* Au5Ag [Cmmm, No. 65]: DFT-HSE06 density of states within about 0.2 eV of the Fermi level 0.246 states/eV per atom
* La6In2Al [P-62m], (10-10) surface, 14.6 Å film: DFT-r2SCAN density of states within about 0.2 eV of the Fermi level 1.342 states/eV per atom
* Zr3PtPd2Al3 [P-62m]: OFR2 density of states within about 0.2 eV of the Fermi level 0.695 states/eV per atom
* YC (yttrium monocarbide) [C2/m, No. 12]: HSE12s density of states within about 0.2 eV of the Fermi level 0.530 states/eV per atom
* Hf2WTiC4 [R3m, No. 160], (11-20) surface, 6.3 Å film: DFT-HSE06 density of states within about 0.2 eV of the Fermi level 0.256 states/eV per atom
* NbW2Ge2Si4 [I4mm, No. 107], (110) surface, 9.2 Å film: r2SCAN+SOC density of states within about 0.2 eV of the Fermi level 0.520 states/eV per atom
* NbW [P4/nmm, No. 129], (100) surface, 11.3 Å film: DFT-PBEsol density of states within about 0.2 eV of the Fermi level 0.787 states/eV per atom
* YPo [Fm-3m, No. 225], (001) surface, 6.2 Å film: HISS density of states within about 0.2 eV of the Fermi level 0.570 states/eV per atom
* FeRh2Co [I-4m2, No. 119], (100) surface, 5.5 Å film: DFT-PBEsol density of states within about 0.2 eV of the Fermi level 1.587 states/eV per atom, spin polarisation near the Fermi level -17.37 %, largest spin moment on one atom 3.067 μB
* Ta2Mo [P-3m1], (10-10) surface, 11.9 Å film: vdW-DF3-opt1 density of states within about 0.2 eV of the Fermi level 0.924 states/eV per atom
* Ra2PdO3 [Immm, No. 71], (001) surface, 13.5 Å film: DFT-PBEsol density of states within about 0.2 eV of the Fermi level 0.168 states/eV per atom
* TaSi2C3 [Cmc21], (110) surface, 14.8 Å film: optB86b-vdW density of states within about 0.2 eV of the Fermi level 0.330 states/eV per atom
* RuNiSi, (001)-cut slab, about 10 Å thick (on the ordered crystal's own axes), with Ir for the outermost Ni: DFT-r2SCAN density of states within about 0.2 eV of the Fermi level 0.835 states/eV per atom
* CaGa2Al [Pnma, No. 62], (001) surface, 16.7 Å film: WC density of states within about 0.2 eV of the Fermi level 0.287 states/eV per atom
* VCu2 [P6/mmm, No. 191], (11-20) surface, 8.3 Å film: DFT (LDA) density of states within about 0.2 eV of the Fermi level 1.077 states/eV per atom
* ZrTa2WC4, (11-20)-cut slab, about 8 Å thick, with Nb for the outermost Ta: DFT-PBEsol density of states within about 0.2 eV of the Fermi level 0.476 states/eV per atom
* Ta3Mo, (001)-cut slab, about 11 Å thick ({332} on the underlying cubic axes), with Hf for the outermost Ta: DFT (LDA) density of states within about 0.2 eV of the Fermi level 1.000 states/eV per atom
* AuBi [Fm-3m, No. 225], (110) surface, 6.2 Å film: HISS+SOC (remark: doubtful) density of states within about 0.2 eV of the Fermi level 0.422 states/eV per atom
* Sc5RhGa4 [P4/mmm, No. 123], (110) surface, 9.3 Å film: r2SCAN-L density of states within about 0.2 eV of the Fermi level 0.747 states/eV per atom
* TaNbC [P3m1]: MS-B86bl density of states within about 0.2 eV of the Fermi level 0.269 states/eV per atom
* ZrNb3Al2C2 [P3m1, No. 156]: DFT-HSE06 density of states within about 0.2 eV of the Fermi level 0.334 states/eV per atom
* Hf2TaSi2, (100)-cut slab, about 14 Å thick (on the ordered crystal's own axes), with Nb for the outermost Hf: DFT-HSE06 density of states within about 0.2 eV of the Fermi level 0.557 states/eV per atom
* Ni3Ge [I4/mmm, No. 139], (100) surface, 5.4 Å film: rev-vdW-DF2 density of states within about 0.2 eV of the Fermi level 1.184 states/eV per atom
* Y3CuGa2Al3 [P-62m, No. 189], (10-10) surface, 12.0 Å film: HSEsol density of states within about 0.2 eV of the Fermi level 0.329 states/eV per atom